Calculated properties

At the SevenNet-0 (machine-learned potential) level, rhombohedral Pb₂HfZrO₆ [#160] shows a heat of formation of -2.54 eV/atom.
According to PBEsol, HfZr3NbN5 [Imm2] has a heat of formation of -1.81 eV/atom.
At the PBE level, trigonal GdScO₃ [#164] shows a heat of formation of -3.35 eV/atom.
At the LDA level, monoclinic YSc₅N₆ [#10] (remark: doubtful: it includes the strain energy of another functional's geometry) shows a heat of formation of -2.31 eV/atom.
According to PET-MAD-S 1.6 (machine-learned potential), orthorhombic TaNbN₂ [#25] has a heat of formation of -1.37 eV/atom.
According to LDA, Sn4Se7S [P1] has a heat of formation of -0.24 eV/atom.
According to PBE, orthorhombic TaW₂ [#69] has a heat of formation of -0.06 eV/atom.
At the PET-MAD-S 1.6 (machine-learned potential) level, In4Ga2As2PSb3 [C2] shows a heat of formation of -0.29 eV/atom.